First-principles data

| Formula | Symmetry | System | Functional | Remark | Result |
|---|---|---|---|---|---|
| Al₃CuSc₂ | Cm, no. 8 | - | r2SCAN | - | theoretical band gap 0.00 eV |
| full-Heusler SnPd₂Sc | - | - | LDA | - | density of states within about 0.2 eV of the Fermi level 0.484 states/eV per atom; mean Fermi velocity 4.855 10⁵ m/s |
| Fe₂CaBa₃Se₉ | P3m1, no. 156 | - | HSE06 | not the ground state | theoretical band gap 0.00 eV |
| Nb2W | I4/mmm | - | r2SCAN | without LO-TO splitting | highest zone-center phonon 232 cm-1 |
| cubic perovskite CsMgCl3 | Pm-3m | at 2 GPa | r2SCAN | - | volume 24.9 Å³/atom |
| CuRuMoW | Pmm2, no. 25 | - | MACE-MPA-0 (machine-learned potential) | - | bulk modulus 259 GPa |
| SnMo₂C | P6̄m2, no. 187 | keeping the Mo₂GaC lattice | SCAN | - | theoretical band gap 0.00 eV |
| Ga₃Cd₂LiSc₆ | Immm, no. 71 | - | r2SCAN | - | density 4.956 g/cm³; mean distance to the nearest neighbour 2.924 Å; lattice constant a 4.815 Å; lattice constant b 6.821 Å; lattice constant c 14.50 Å; mean distance from Cd to its 8 nearest neighbours 2.961 Å |